spin-polarized r2SCAN+rVV10 on geometries relaxed without spin run on w-Al0.67Sc0.33N(0001) capacitor (Pt(111) electrodes, shorted, V = 0), 8 cation planes thick, ordered alloy with zigzag chains of the rarer cation, fcc Pt strained to fit the film, abrupt single-domain model, polarized from bottom to top, with one N vacancy in the layer of cation plane 6 from the bottom, one per 55 Å², neutral cell (remark: not checked against measurements) finished: ΔE_vac (ref. N2, 0 K, uncorrected) = 3.97 eV